Simulation summary

crystal; space group; system; theory; remark; ΔEf [eV]
CuPt-type In0.5Al0.5P; -; neutral P-on-In antisite defect (PIn), 28-atom supercell, referenced to the pure elements; PW91; doubtful: it includes the strain energy of another functional's geometry; 1.58
MoSTe; P-3m1; neutral Te self-interstitial (Te_i), 36-atom supercell, referenced to the pure elements; TPSS; doubtful: it includes the strain energy of another functional's geometry; 2.43